We ran DFT (r2SCAN) on an O atom (bonded to 1 In, 1 Ga and 1 Zn at 1.83 to 2.14 Å) in amorphous InGaZnO4 (cooled at 3 K/ps) (defect-free, quenched sample 1) (remark: such values missed their lab check; a learned potential made the glass) and found that its nuclear quadrupole coupling constant C_Q of ¹⁷O is 5.55 MHz and its EFG asymmetry parameter η is 0.46.